Within LAK + Landauer transport, F at the Σ5 (210)[001] symmetric tilt grain boundary in fcc Cu (substituting for Cu, 1.17 solute atoms per nm²) (remark: the same calculation in r2SCAN missed its lab check on pure metals' clean boundaries; may not be converged) is found to have a solute-induced increase in specific grain boundary resistance of 0.114 fΩ m², an ASR (area-specific resistance) of 0.260 fΩ m², a R̄ of 23.1 % and a specific Landauer conductance (per unit area) of 0.8880 ×10¹⁵ S/m².

H at the Σ3(112)[1-10] symmetric tilt GB in fcc Rh (interstitial site, solute coverage 1.41 atoms/nm²) was studied in r2SCAN + Landauer transport (remark: this method missed its lab check on pure metals' clean boundaries; may not be converged), where its solute-induced increase in specific grain boundary resistance equals -0.001 fΩ m², its ASR (area-specific resistance) equals 0.366 fΩ m², its R̄ equals 45.9 % and its specific Landauer conductance (per unit area) equals 1.252 ×10¹⁵ S/m².

Within LAK + Landauer transport, F at the Σ11 (332)[1-10] symmetric tilt grain boundary in bcc Mo (interstitial, 4.3 solute atoms per nm²) (remark: the same calculation in r2SCAN missed its lab check on pure metals' clean boundaries; may not be converged) is found to have a solute-induced increase in specific grain boundary resistance of 0.159 fΩ m², an ASR (area-specific resistance) of 1.12 fΩ m², a R̄ of 56.3 % and a specific Landauer conductance (per unit area) of 0.5048 ×10¹⁵ S/m².

interstitial C at the Σ75 (3 -4 0)/(2 -11 10) 52.2° asymmetric grain boundary in CsCl-type RuAl (site at rank 40 of 125 in descending stability according to a machine-learned interatomic potential, solute atoms per area 0.75 nm⁻²) was studied in LAK + Landauer transport (remark: the same calculation in r2SCAN missed its lab check on pure metals' clean boundaries; the solute changed the boundary's structure), where its solute-induced increase in specific grain boundary resistance equals 0.309 fΩ m², its ASR (area-specific resistance) equals 1.72 fΩ m², its average electron reflection coefficient, incident from the (3 -4 0) grain equals 69.9 %, its average electron reflection coefficient, incident from the (2 -11 10) grain equals 70.1 % and its specific Landauer conductance (per unit area) equals 0.4066 ×10¹⁵ S/m².

Mn substituting for Ni at the Σ3 (111)[1-10] symmetric tilt grain boundary in CsCl-type NiAl (solute coverage 3.52 atoms/nm²) was studied in PBEsol + Landauer transport (remark: the same calculation in r2SCAN missed its lab check on pure metals' clean boundaries; what a magnetic solute adds depends strongly on the functional; may not be converged), where its solute-induced increase in specific grain boundary resistance equals 0.44 fΩ m², its ASR (area-specific resistance) equals 1.12 fΩ m², its R̄ equals 54.8 % and its specific Landauer conductance (per unit area) equals 0.4899 ×10¹⁵ S/m².

the hcp Ru (11-24)[1-100] symmetrical tilt grain boundary containing W (substitutional (Ru replaced), solute loading 3.1 atoms per nm²) was studied in PBEsol + Landauer transport (remark: the same calculation in r2SCAN missed its lab check on pure metals' clean boundaries; may not be converged), where its solute-induced increase in specific grain boundary resistance equals 0.004 fΩ m², its ASR (area-specific resistance) equals 0.745 fΩ m², its R̄ equals 56.6 % and its specific Landauer conductance (per unit area) equals 0.7598 ×10¹⁵ S/m².